DFT results

compound, symmetry, system, functional, remark, result
GaAlPN, I212121, -, PBE, -, average bond length from N to its 4 closest atoms 1.985 Å
Ti₂W₃, C2/m, -, rev-vdW-DF2, -, average DOS within approximately ±0.2 eV of the Fermi level 1.111 states/eV per atom
Fe₂O₃, R-3c, "(0001) slab, 6.6 Å thick film", PBEsol, -, average DOS within approximately ±0.2 eV of the Fermi level 0.781 states/eV per atom; DOS spin polarization near EF -95.90 %; max. atomic spin moment ms 3.356 Bohr magnetons
HfZrS3Se, P3m1, "As substituting for S (site 1 of 3), 1 in 12", PET-OMat-S+D3(BJ) (machine-learned potential), -, energy of substitution 2.8 eV
TaGe₂, P3₂12, "neutral antisite tantalum on the germanium sublattice (Ta_Ge), 27-atom cell, Ge-rich growth conditions", PBE, doubtful: it includes the strain energy of another functional's geometry, E_form 1.9 eV
WMoS₂Se₂, Cm, "nanosheet, 3 ML", r2SCAN+D3(BJ), -, mean NN distance 2.443 Å; distance between the outermost atomic planes 16.15 Å; mean interlayer d-spacing 6.397 Å
CsNaF₂, R-3m, "(11-20) slab, 9.5 Å thick film", r2SCAN, -, valence band maximum below the vacuum level 5.7 eV
WMo₂S₆, Cm, "nanosheet, 2 ML", PBEsol, -, theoretical energy gap 1.2 eV
AlGa₅As₆, P31m, -, PET-MAD-S 1.6 (machine-learned potential), -, bulk modulus 66 GPa
Li₂TaNbO₆, R3, "magnesium dopant on a lithium site (Mg_Li) (site 2 of 2), substituted fraction x = 1/8", LAK, doubtful: it includes the strain energy of another functional's geometry, energy of substitution 0.3 eV
TaNbCN, Pmm2, "tungsten dopant on a niobium site (W_Nb), substituted fraction x = 1/8", PBE, -, a 2.873 Å; lattice constant b 3.003 Å; c lattice constant 5.178 Å; average distance from the dopant site to its 6 nearest neighbors 2.216 Å; ΔV/V (per-atom volumes) -0.529 %
AlSn₇Te₈, Fmm2, near configuration, PBEsol, doubtful, E(pair) − E(isolated defects) 0.093 eV